First-principles data

An ultrathin sheet of monoclinic CrSeI (P2_1/m) (1L) was studied in rVV10, where its electron affinity χ equals 4.48 eV.
Within hybrid DFT (HSE06), the (010) face of orthorhombic Ca2CdBi2 (Cmc2_1) (slab thickness = 17.5 Å) is found to have an electron affinity χ of 2.70 eV.
Within DFT (r2SCAN), the (11-20) face of rhombohedral RbEuS2 (R-3m) (slab thickness = 4.1 Å) is found to have an electron affinity χ of 4.50 eV.
Within DFT (r2SCAN), an ultrathin sheet of ZnB2C8N8 is found to have an electron affinity χ of 4.43 eV.
The (100) surface of SnGe2Si2 (C2/m) (10.1 Å film, hydrogen-capped) was studied in DFT (LDA), where its electron affinity χ equals 3.96 eV.
Within GAM, the (010) surface of Pb6Se5Te (C2/m) (13.1 Å film) is found to have an electron affinity χ of 3.51 eV.
Within DFT-PBEsol, the (11-20) surface of HgZnSeTe (P3m1) (8.6 Å film) is found to have an electron affinity χ of 4.20 eV.
Within TPSS, the (11-20) face of rhombohedral ordered Cd0.5Hg0.5O (R-3m) (slab thickness = 7.0 Å) is found to have an electron affinity χ of 4.29 eV.
The (010) face of monoclinic LiAg3Ru2O6 (C2/m) (slab thickness = 4.4 Å) was studied in DFT (r2SCAN), where its electron affinity χ equals 5.60 eV.
The (100) surface of GaAlP2 (C2/m) (19.3 Å film) was studied in r²SCAN+D4, where its electron affinity χ equals 3.94 eV.
The (110) surface of wolframite-type MgMoO4 (P2/c) (7.2 Å film) was studied in HISS, where its electron affinity χ equals 4.22 eV.
Within HSE06+D3, an ultrathin sheet of monoclinic Bi2Sb4SeTe8 (Cm) (1L) (remark: doubtful) is found to have an electron affinity χ of 4.17 eV.
The (010) surface of FrZnI3 (Cmc21) (7.4 Å film) was studied in DFT-PBEsol, where its electron affinity χ equals 2.65 eV.
The (100) surface of Zn2TaN3 (Cmc21) (4.9 Å film) was studied in DFT-PBEsol, where its electron affinity χ equals 3.64 eV.
An ultrathin sheet of orthorhombic LaAt3 (Cmcm) (2 ML) was studied in GAM, where its electron affinity χ equals 4.42 eV.
Within rev-vdW-DF2, an ultrathin sheet of monoclinic ordered WS1.5Se0.5 (P2_1/m) (1L) (remark: doubtful) is found to have an electron affinity χ of 4.14 eV.
Within BEEF-vdW, the (010) face of monoclinic La2YIn3Te6 (C2/m) (slab thickness = 20.0 Å) is found to have an electron affinity χ of 3.32 eV.
Within WC, the (010) face of orthorhombic InAl2AsSb2 (Imm2) (slab thickness = 12.9 Å) is found to have an electron affinity χ of 4.07 eV.
The (010) face of orthorhombic CuGa2AsSe2 (Cmc2_1) (slab thickness = 10.3 Å) was studied in vdW-DF, where its electron affinity χ equals 4.00 eV.
Within DFT-PBEsol, the (010) face of orthorhombic BaPdCl4 (Pbcn) (slab thickness = 6.2 Å) is found to have an electron affinity χ of 4.26 eV.
Within DFT-PBEsol, the (100) face of orthorhombic Si2CGe (Fmm2) (slab thickness = 7.0 Å) is found to have an electron affinity χ of 4.29 eV.
The (010) face of monoclinic Rb5H3Cl2 (C2/m) (slab thickness = 4.3 Å) was studied in DFT (r2SCAN) (remark: doubtful: the cells may differ in a second way, such as a distortion that only some of them made, so their differences needn't come from the stated change), where its electron affinity χ equals 0.49 eV.
Within BEEF-vdW, the (010) face of triclinic InGaB2As4 (P1) (slab thickness = 3.7 Å) is found to have an electron affinity χ of 4.12 eV.
The (010) face of orthorhombic ordered Cs0.5K0.5C (Pnma) (slab thickness = 11.7 Å) was studied in hybrid DFT (HSE06), where its electron affinity χ equals 0.68 eV.